[DFT-PBEsol] W3SeS5, two-dimensional (2D) nanosheet (remark: doubtful): electron affinity χ = 3.6 eV
[GFN1-xTB (tight binding)] Bi3TeSe2 in P3m1: elastic constant C44 = 23.92 GPa, νH = 0.373
[GFN1-xTB (tight binding)] B4PN3 in P-43m (remark: doubtful): electron band mass = 0.52 m_0
[DFT-r2SCAN] K2GeF6 in P-3, neutral K vacancy defect (v_K), 27-atom cell: mean radial displacement of the defect's first coordination shell (positive outward) = 0.041 Å, maximum host-atom displacement Δr_max = 0.143 Å
[DFT-PBEsol] Al2NP in R3m: cell parameter a = 3.445 Å, lattice constant c = 17.44 Å
[optB88-vdW] Zn3CS in R32, neutral interstitial C (C_i), 30-atom cell, from the pure elements (remark: doubtful: it includes the strain energy of another functional's geometry): E_form = 1.7 eV
[DFT-PBEsol] TaTeF2 in P4/mmm: cell parameter a = 4.049 Å, lattice constant c = 5.340 Å
[DFT-PBEsol] HfTiSi2 in P21/m, (010)-oriented surface, 7.4 Å film: workfunction = 3.8 eV
[DFT-PBE] TiS2 in P42/mnm: mean density of states in a window of roughly ±0.4 eV centred on EF = 0.214 states/eV per atom
[PET-OMAD-S (machine-learned potential)] In6As2PSb3 in P31m: formation energy per atom = -0.1 eV/atom
[DFT-PBE] Sc2InN3 in P-3m1, N-site O (O_N) (next to 3 In and 3 Sc), 1 in 12: cell parameter a = 3.246 Å, lattice constant c = 7.909 Å, mean distance between the dopant and its 6 nearest neighbours = 2.346 Å, change in average atomic volume = -0.024 %
[MACE-MPA-0 (machine-learned potential)] Cu2InScO4 in P2/m, Si substituting for In, 1 in 4: energy of substitution = -2.3 eV
[r2SCAN+rVV10] Sc2Pt3Si2 in Pbam, (010)-oriented surface, 13.0 Å film: workfunction = 3.7 eV
[optB88-vdW] rhombohedral BiFeO3, neutral Fe vacancy defect (v_Fe), 40-atom cell: net spin magnetisation per cell = 2 Bohr magnetons, largest atomic spin magnetic moment = 3.631 Bohr magnetons
[DFT-PBE] Si3C5 in P-43m: V/N = 9 Å³ per atom
[DFT (LDA)] HfZrO4 in Pc, neutral Zr vacancy defect (v_Zr), 24-atom cell (remark: doubtful: the moment doesn't fit the electron count, so bands are partly filled on this k-mesh): net spin magnetisation per cell = 2.585 Bohr magnetons, largest atomic spin magnetic moment = 0.470 Bohr magnetons